Calculated properties

Formula & Space group & Theory & Mean atomic volume [Å³ per atom] \\
\hline
Bi1 Sb3 Se8 & No. 1 & HSE06+D3 & 28.7 \\
Co2 Cu3 Ti3 & No. 189 & EAM (force field) & 14.4 \\